Calculated properties

RuBa₂LiO₆ (space group Fm-3m), Ni-on-Li substitution, substitution level 1/4
functional: PBEsol+DMFT
largest persistent d-electron local moment in the paramagnet: 1.775 μ_B
max. d-shell μ_inst: 1.848 μ_B

Al₃CuCo₃Ru (space group P4mm), Zn-on-Al substitution (next to 8 Al, 4 Co, 1 Cu and 1 Ru), substitution level 1/12
functional: PBEsol+DMFT
largest persistent d-electron local moment in the paramagnet: 1.252 μ_B
max. d-shell μ_inst: 1.725 μ_B

CuPd₃Fe (space group Cmcm), (010) slab, 8.9 Å thick
functional: PBEsol+DMFT
largest persistent d-electron local moment in the paramagnet: 2.983 μ_B
max. d-shell μ_inst: 3.087 μ_B

Al₃Fe₂Si (space group Fd-3m), Ge-on-Si substitution, substitution level 1/4
functional: PBEsol+DMFT
largest persistent d-electron local moment in the paramagnet: 0.255 μ_B
max. d-shell μ_inst: 1.652 μ_B